Calculated properties

## Pd5Mn3(2 2 1) surface (Cmmm)
DFT-r2SCAN results
specific surface energy: 1.56 J m⁻²

## Ti5NbC3 (C2/m), (001) surface
r2SCAN+rVV10 results
specific surface energy: 2.95 J m⁻²

## Sc2SiTe4(1 0 0) surface (C2/m)
r2SCAN+rVV10 results
specific surface energy: 0.22 J m⁻²

## GaCo4Fe(1 0 1) surface (C2/m)
DFT-r2SCAN results
specific surface energy: 2.20 J m⁻²

## In2AuCa(1 3 0) surface (Cmcm)
r2SCAN+rVV10 results
specific surface energy: 0.96 J m⁻²

## Ga3SiCN3(0 1 0) surface (Pm)
DFT-r2SCAN results
specific surface energy: 2.21 J m⁻²

## Ta2BS(0001) surface (P63/mmc)
DFT-r2SCAN results
specific surface energy: 1.27 J m⁻²

## Ga2Co3Ta(01-12) surface (P-3m1)
DFT-PBEsol results
specific surface energy: 1.98 J m⁻²

## Rh3HfB(3 1 0) surface (Pm-3m)
DFT-r2SCAN results
specific surface energy: 2.33 J m⁻²

## potassium orthonitrate(0 1 1) surface (Pnma)
DFT-r2SCAN results
specific surface energy: 0.33 J m⁻²

## Al2Ag3Na(10-10) surface (P6/mmm)
DFT-r2SCAN results
specific surface energy: 0.86 J m⁻²

## Mg2CaF6(11-22) surface (P-31m)
DFT-r2SCAN results
specific surface energy: 0.72 J m⁻²

## InPtSr(1 1 2) surface (Pnma)
r2SCAN+rVV10 results
specific surface energy: 0.99 J m⁻²

## Cu2Ag2O3(1 0 1) surface (I41/amd)
DFT-r2SCAN results
specific surface energy: 0.82 J m⁻²

## Ga3Mg3Li(0 0 1) surface (C2/m)
DFT-r2SCAN results
specific surface energy: 0.60 J m⁻²

## Mn3TaHf2(10-11) surface (P63/mmc)
DFT-r2SCAN results
specific surface energy: 2.31 J m⁻²